Q: What does DFT-r2SCAN give for NiAs-type IrSn (space group P63/mmc)?
A: The shear modulus G is 63 GPa and the E-modulus is 169 GPa.

Q: What does DFT-r2SCAN give for tetragonal Cr2B?
A: The shear modulus G is 204.7 GPa and the E-modulus is 504 GPa.

Q: What does DFT-PBEsol give for Mo2Mn3Si (space group P63/mmc)?
A: The shear modulus G is 118 GPa and the E-modulus is 308 GPa.

Task: estimate the r²SCAN+rVV10 result for triclinic Li2C2O4·8H2O (space group P-1).
Answer: shear modulus G 14.9 GPa and E-modulus 37.8 GPa

Q: What does r²SCAN+rVV10 give for CrSBr (space group Pmmn)?
A: The shear modulus G is 26 GPa and the E-modulus is 61 GPa.

Q: What does DFT-r2SCAN give for trigonal Cr4Ti5 (space group P-3m1)?
A: The shear modulus G is 68 GPa and the E-modulus is 166 GPa.

Task: estimate the r²SCAN+U result for johannsenite (MnCaSi2O6).
Answer: shear modulus G 57 GPa and E-modulus 146 GPa

Task: estimate the DFT-r2SCAN result for hexagonal RhRe6B (space group P-6m2).
Answer: shear modulus G 171 GPa and E-modulus 446 GPa